Computed values

According to MACE-MPA-0 (machine-learned potential), cubic Ga4SbAs3 [P-43m, cubic] (on the lattice of In4SbAs3) has an aggregate compressional wave velocity VP of 3.558 km s⁻¹, a shear sound speed (polycrystalline) of 2.428 km s⁻¹ and a Debye temperature ΘD from the average sound velocity of 249.8 K.